Calculated properties

With HSE06, we obtain for CsRb4GeAs3 (space group Pnma) a formation energy of -0.45 eV/atom.
With r2SCAN+rVV10, we obtain for Ag3PS4 (space group C2) a formation energy of -0.24 eV/atom.
Calculations on SrLa3Sb4Te4 (space group P4mm) with r2SCAN+rVV10 yield a formation energy of -1.37 eV/atom.
Calculations on monoclinic double perovskite La2MgHfO6 with r²SCAN yield a formation energy of -3.63 eV/atom.
Calculations on NdZn3Sn (space group I4mm) with r²SCAN yield a formation energy of -0.46 eV/atom.
With r²SCAN, we obtain for Ni2O(SO4) (space group C2/m) a formation energy of -1.28 eV/atom.
Calculations on Li2Th2Si3 (space group Cmcm) with r²SCAN yield a formation energy of -0.59 eV/atom.
Calculations on ThGe (space group Fm-3m) with r²SCAN yield a formation energy of -0.91 eV/atom.
With HSE06+D3, we obtain for ZrTaN3 (space group R-3) a formation energy of -1.40 eV/atom.
With r²SCAN, we obtain for Zr5Zn2 (space group I4/mmm) a formation energy of -0.16 eV/atom.
With r2SCAN+D4, we obtain for Ta2CSe2 (space group P-3m1) a formation energy of -0.92 eV/atom.
With r²SCAN, we obtain for Cu3VTe4 (space group I-4c2) a formation energy of -0.25 eV/atom.
With HSE06, we obtain for ZnGaAlSiN4 (space group I-4) a formation energy of -0.94 eV/atom.
With r2SCAN+U, we obtain for PrVO4 (space group P21/c) a formation energy of -3.14 eV/atom.
Calculations on CaMnSb3 (space group Pbcm) with r²SCAN yield a formation energy of -0.50 eV/atom.
Calculations on BaB2C8 (space group P21/c) with HSE06 yield a formation energy of -0.18 eV/atom.